Simulation summary

the reaction Me-amd* → CH3NC(CH3)NCH2* + H* on Ru(0001) (Me-amd: N,N'-dimethylacetamidinate) was studied in rev-vdW-DF2 (remark: this method missed its lab check), where its activation energy from the adsorbed reactant equals 0.44 eV.

the surface reaction CH2C_ads → CH2_ads + C_ads at the Al/Sc-terminated (111) surface of Al3Sc was studied in r2SCAN+rVV10//rev-vdW-DF2 (remark: the same calculation in rev-vdW-DF2 missed its lab check), where its activation energy from the adsorbed reactant equals 1.67 eV.

Ta(NH)Cl4(ads) → TaNCl4(ads) + H(ads) on ε-TaN(10-11) (N termination) was studied in RPBE//rev-vdW-DF2 (remark: a bond is so stretched that an adsorbate may be little more than its pieces; the barrier may be far too high, as the path may not begin at the reactant's lowest pose), where its activation energy from the adsorbed reactant equals 1.91 eV.

(CH3)2NNH2* → CH3N(CH2)NH2* + H* on W(110) was studied in optB88-vdW//rev-vdW-DF2 (remark: the same calculation in rev-vdW-DF2 missed its lab check), where its activation energy from the adsorbed reactant equals 0.57 eV and its transition-state energy relative to the gas-phase reactant equals -1.31 eV.